tetragonal AlSb (I-4m2, #119), Sb_Al^{0}, under +1.6% of biaxial strain in the (001) plane, 54-atom cell, Al-rich | r2SCAN+rVV10 (remark: doubtful: it includes the strain energy of another functional's geometry) | defect formation energy 2.40 eV
rutile SnO2 (P42/mnm, #136), Li_i^{0}, 24-atom cell, O-rich | PBEsol | defect formation energy -0.92 eV
trigonal TiSSe (P3m1, #156), Se_i^{0}, 27-atom cell, from the pure elements | MACE-MPA-0 (machine-learned potential) (remark: doubtful: it includes the strain energy of another functional's geometry) | defect formation energy 2.65 eV
cubic Li2MgSi (P-43m, #215), V_Li^{0} (site 2 of 3), 32-atom cell, from the pure elements | r2SCAN (remark: doubtful: it includes the strain energy of another functional's geometry) | defect formation energy 0.75 eV